First-principles data

the gas-phase dissociation SnMe2Br2 → SnMeBr2 + CH3 by r2SCAN-D4//ωB97X-D3(BJ) (remark: not checked against measurements) → D_0 2.54 eV
unrelaxed (coherent) Si0.5Ge0.5(001)-(2×1) layer with the in-plane lattice of Si, −2.0% strain, H-terminated surface, reaction Ge2H6(g) + H* → GeH3* + GeH4(g) (exchange with a surface group; the molecule's Ge atom gives one of its own H atoms to the leaving group, and takes the surface's) at a surface Si atom, periodic surface cell, 2.36 nm² by HSE06-D3(BJ)//r2SCAN+rVV10 (remark: not checked against measurements; one random arrangement of the alloy) → E_ads before reaction (negative = bound) -0.56 eV, reaction energy after desorption of the gaseous product, relative to the separated reactants -0.28 eV, ΔE_rxn from the separated reactants to the adsorbed products, prior to desorption -0.51 eV, desorption energy of the gas-phase product 0.23 eV
chlorine-passivated Si(100)-2×1 surface with a single Cl on every dimer atom, surface Si atom (bonded to 3 Si, and to C of the adsorbate; 1.8 Å below the adsorbate-free surface's top heavy atom) beside intact adsorbed 1,3-dimethylimidazol-2-ylidene, θ = 0.85 nm⁻² by r2SCAN on r2SCAN+rVV10 geometries (remark: a bond of the surface opens) → Si Bader charge (ground state) 0.54 e, Bader charge on Si in the core-hole state, including the charge of the hole -0.55 e
Si-terminated C54 TiSi2(011) with a flat, clean surface, cut with its top layer 0.96 Å above the next (Ti) layer, primitive surface cell, with a the shortest axis and c the longest by LAK + Boltzmann transport (remark: the same calculation in r2SCAN missed its lab check on pure metals) → diffuse scattering fraction 1 - p (0 for specular scattering) 0.350, (ρ_film − ρ_0)·t/2 for a thick film with two identical surfaces, averaged over current directions 8.42 μΩ cm nm, surface-scattering contribution to the resistivity–thickness product per surface, thick-film limit, current along [100] 5.41 μΩ cm nm, surface-scattering contribution to the resistivity–thickness product per surface, thick-film limit, current along [01-1] 11.42 μΩ cm nm, degree of diffuse electron scattering 1 - p without relaxation (0 when purely specular) 0.315, (ρ − ρ_bulk)·d per surface of a thick film in the fully diffuse limit 24.04 μΩ cm nm